DFT results

LiHfPtGa [F$\bar{4}$3m]
functional: LAK
formation energy per atom: -0.90 eV atom⁻¹

K$_2$PbSe$_2$O$_8$ [R$\bar{3}$m]
functional: DFT-PBEsol
formation energy per atom: -1.27 eV atom⁻¹

Ti$_2$NP [R3m]
functional: MACE-MPA-0 (machine-learned potential)
formation energy per atom: -1.40 eV atom⁻¹

Mg$_3$Hf$_2$ZrIr$_3$In$_3$ [Imm2]
functional: hybrid DFT (HSE06)
formation energy per atom: -0.59 eV atom⁻¹

MgPd$_2$Cu [Fm$\bar{3}$m]
functional: DFT (r2SCAN)
formation energy per atom: -0.48 eV atom⁻¹

ZrTiPtSe6 [P3m1]
functional: PET-OMat-S (machine-learned potential)
remark: doubtful: it includes the strain energy of another functional's geometry
formation energy per atom: -0.93 eV atom⁻¹

Cd$_3$Be$_2$S$_4$Te [R3m]
functional: PET-OMat-S+D3(BJ) (machine-learned potential)
formation energy per atom: -0.64 eV atom⁻¹

Na$_4$H$_3$F [I4/mmm]
functional: WC
remark: doubtful: it includes the strain energy of another functional's geometry
formation energy per atom: -0.83 eV atom⁻¹

In$_2$Si [I4/mcm]
functional: hybrid DFT (HSE06)
formation energy per atom: 0.29 eV atom⁻¹

Nb$_2$CSi [P6$_3$/mmc]
functional: hybrid DFT (HSE06)
formation energy per atom: -0.69 eV atom⁻¹

Sc$_4$In$_2$AlN$_7$ [R3m]
functional: PET-MAD-S 1.6+D3(BJ) (machine-learned potential)
formation energy per atom: -1.50 eV atom⁻¹

defect stannite zinc gallium selenide [I$\bar{4}$2m]
functional: N12
formation energy per atom: -0.61 eV atom⁻¹

tin diselenide [I$\bar{4}$2d]
functional: DFT (r2SCAN)
formation energy per atom: -0.39 eV atom⁻¹
lab value: SnSe2 (P-3m1): formation enthalpy -124.7 kJ/mol, or -0.4308 eV/atom (298 K)

Ta3TiC2 [P-3m1]
functional: DFT (r2SCAN)
formation energy per atom: -0.74 eV atom⁻¹

ZrAgNi$_4$ [F$\bar{4}$3m]
functional: DFT-PBEsol
formation energy per atom: -0.37 eV atom⁻¹

MoTlOCl$_4$ [C2]
functional: r2SCAN+rVV10
formation energy per atom: -1.43 eV atom⁻¹

Rb$_2$Li$_2$ThO$_4$ [C2/m]
functional: DFT (r2SCAN)
formation energy per atom: -2.46 eV atom⁻¹

TiRhSi [P6$_3$/mmc]
functional: OFR2
formation energy per atom: -0.86 eV atom⁻¹

InGa$_2$AlSb$_4$ [C2/m]
functional: DFT-PBEsol
formation energy per atom: 0.05 eV atom⁻¹

Na2CdGeSe4 [I-42m]
functional: DFT (LDA)
remark: doubtful: it includes the strain energy of another functional's geometry
formation energy per atom: -0.68 eV atom⁻¹

Ti$_2$TaRh$_3$ [P4/mmm]
functional: vdW-DF3-opt1
formation energy per atom: -0.67 eV atom⁻¹

TaRu$_2$RhAl$_2$ [P4mm]
functional: SOGGA
formation energy per atom: -0.68 eV atom⁻¹

Ti2PdAl3 [R-3m]
functional: DFT (r2SCAN)
formation energy per atom: -0.62 eV atom⁻¹

Zr$_2$Co$_2$Ni [Immm]
functional: DFT-PBEsol
formation energy per atom: -0.35 eV atom⁻¹

Rh4IrAl5 [P4/mmm]
functional: revTPSS
remark: doubtful: it includes the strain energy of another functional's geometry
formation energy per atom: -1.06 eV atom⁻¹

Li2AuCl [Fm-3m]
functional: DFT (LDA)
formation energy per atom: -0.84 eV atom⁻¹

Ti$_2$Pt$_2$InSb [I$\bar{4}$2d]
functional: DFT (r2SCAN)
formation energy per atom: -0.89 eV atom⁻¹

MgZnCd2Te3Se [Cm]
functional: PBEsol+D3(BJ)
remark: doubtful: it includes the strain energy of another functional's geometry
formation energy per atom: -0.44 eV atom⁻¹

ScAlO2Cl2 [Pmm2]
functional: rVV10
formation energy per atom: -2.80 eV atom⁻¹

La3YBi4 [Cmmm]
functional: r2SCAN+rVV10
remark: doubtful: it includes the strain energy of another functional's geometry
formation energy per atom: -1.24 eV atom⁻¹

Fr$_4$BiAsP$_4$ [Fmm2]
functional: PET-MAD-S 1.6 (machine-learned potential)
formation energy per atom: -0.47 eV atom⁻¹

BaNi$_3$Zn$_2$ [P6/mmm]
functional: rev-vdW-DF2
formation energy per atom: -0.19 eV atom⁻¹